DFT results

When Ba2Bi3InPd4 (P-4m2, No. 115) is calculated with r2SCAN+rVV10, the unscreened free-carrier plasma energy ħω_p is 3.97 eV, the minimum principal-axis bare plasma energy ħω_p,min is 2.50 eV, the lowest volume plasmon energy E_p is 10.82 eV, the localized surface plasmon resonance quality factor −ε_1/ε_2 at 633 nm is 0.74, the solar energy absorption of an opaque layer is 42 % and the fraction of daylight transmitted by a 10-nm-thick film is 53 %.